GGA-PBEsol run on 2×1 Si(001) surface (clean except at the reaction site), band of the bend of GeH bonded to three Si (2 modes per cell) at the reacting site before the step Cl* + H* → HCl(g) (at neighbouring atoms of two dimers in one row (Ge-Cl and Ge-H)), simulation cell of 2.4 nm² finished: harmonic wavenumber (intensity-weighted mean) = 530 cm-1